{"compound": "tetragonal TiAlN₂", "space_group": "I4₁/amd", "system": "diffusion of N-site Cd via N vacancies, an ordered alloy", "method": "DFT-r2SCAN", "remark": "this method missed its lab check; diffusion in real samples may be far faster", "activation energy of diffusion with equilibrium vacancies (against N2) [eV]": 6.42}
{"compound": "OsAl", "space_group": "Pm-3m", "system": "Ca migration by the vacancy mechanism, on Al's site, paired with a vacancy of Al, rich limits set by the pure elements or spontaneous vacancies, ignoring other compounds", "method": "DFT-r2SCAN", "remark": "this method missed its lab check; an upper bound; diffusion in real samples may be far faster", "activation energy of diffusion with equilibrium vacancies (Os-rich) [eV]": 5.99, "activation energy of diffusion with equilibrium vacancies (Al-rich) [eV]": 6.87}
{"compound": "hexagonal TaN", "space_group": "P6̄2m", "system": "Zr diffusion via vacancies, on Ta's site, paired with a vacancy of Ta, rich limits set by the pure elements or spontaneous vacancies, ignoring other compounds", "method": "PBEsol on r2SCAN geometries", "remark": "the same calculation in r2SCAN missed its lab check; may not be converged with the cell's size; diffusion in real samples may be far faster", "activation energy of diffusion with equilibrium vacancies (Ta-rich) [eV]": 6.80, "activation energy of diffusion with equilibrium vacancies (N-rich) [eV]": 4.11}
{"compound": "hexagonal HfB₂", "space_group": "P6/mmm", "system": "Mo diffusion via vacancies, on Hf's site, paired with a vacancy of Hf, rich limits set by the pure elements or spontaneous vacancies, ignoring other compounds", "method": "DFT-r2SCAN", "remark": "this method missed its lab check; may not be converged with the cell's size; a lower path may be missing; diffusion in real samples may be far faster", "activation energy of diffusion with equilibrium vacancies (Hf-rich) [eV]": 10.66, "activation energy of diffusion with equilibrium vacancies (B-rich) [eV]": 7.45}
{"compound": "cubic HfC", "space_group": "Fm3̄m", "system": "Os diffusion via vacancies, on Hf's site, paired with a vacancy of Hf, rich limits set by the pure elements or spontaneous vacancies, ignoring other compounds", "method": "PBEsol on r2SCAN geometries", "remark": "the same calculation in r2SCAN missed its lab check; a lower path may be missing; diffusion in real samples may be far faster", "activation energy of diffusion with equilibrium vacancies (Hf-rich) [eV]": 12.38, "activation energy of diffusion with equilibrium vacancies (C-rich) [eV]": 11.17}
{"compound": "orthorhombic TiSi₂", "space_group": "Cmcm", "system": "Pd diffusion via vacancies, on Ti's site, paired with a vacancy of Ti, axes a < c < b, rich limits set by the pure elements or spontaneous vacancies, ignoring other compounds", "method": "PBEsol on r2SCAN geometries", "remark": "the same calculation in r2SCAN missed its lab check; diffusion in real samples may be far faster", "activation energy of diffusion with equilibrium vacancies (Ti-rich) [eV]": 6.68, "activation energy of diffusion with equilibrium vacancies (Si-rich) [eV]": 4.66}
{"compound": "cubic CoSi₂", "space_group": "Fm3̄m", "system": "Pd diffusion via vacancies, starting from Pd on Si's site and a vacancy of Si, whose lowest pair has Pd moved to Co's site, rich limits set by the pure elements or spontaneous vacancies, ignoring other compounds", "method": "optB86b-vdW on r2SCAN geometries", "remark": "the same calculation in r2SCAN missed its lab check; a structure wasn't relaxed in its final electronic state; an upper bound; diffusion in real samples may be far faster", "activation energy of diffusion with equilibrium vacancies (Co-rich) [eV]": 2.42, "activation energy of diffusion with equilibrium vacancies (Si-rich) [eV]": 3.09}
{"compound": "Ni2Al3", "space_group": "P-3m1", "system": "Ta migration by the vacancy mechanism, on Al's site, paired with a vacancy of Al, rich limits set by the pure elements or spontaneous vacancies, ignoring other compounds", "method": "PBEsol on r2SCAN geometries", "remark": "the same calculation in r2SCAN missed its lab check; diffusion in real samples may be far faster", "activation energy of diffusion with equilibrium vacancies (Ni-rich) [eV]": 2.66, "activation energy of diffusion with equilibrium vacancies (Al-rich) [eV]": 3.69}
{"compound": "trigonal Ta₂N", "space_group": "P3̄1m", "system": "Be diffusion via vacancies, on Ta's site, paired with a vacancy of Ta, rich limits set by the pure elements or spontaneous vacancies, ignoring other compounds", "method": "DFT-r2SCAN", "remark": "this method missed its lab check; diffusion in real samples may be far faster", "activation energy of diffusion with equilibrium vacancies (Ta-rich) [eV]": 5.37, "activation energy of diffusion with equilibrium vacancies (N-rich) [eV]": 3.83}